Computed values

Within r²SCAN+rVV10, Sc2HBr3 (space group C2/m) is found to have an avg. Bader vol. (Sc) of 12.5 Å^3, an avg. Bader vol. (H) of 8.7 Å^3 and an avg. Bader vol. (Br) of 35.5 Å^3. InRhEr (space group P-62m) was studied in r2SCAN, where its mean atoms-in-molecules (AIM) charge on Er equals 1.57 e, its mean atoms-in-molecules (AIM) charge on Rh equals -1.51 e and its mean atoms-in-molecules (AIM) charge on In equals -0.06 e. PdSe4S2Br2 (space group P-1) was studied in r²SCAN+rVV10, where its calculated direct band gap equals 1.07 eV. Within r²SCAN+rVV10, SnLaSe (space group I4/mmm) is found to have a real part of the dielectric function at 633 nm of 4.5 and an imaginary permittivity ε″ at 633 nm of 4.2.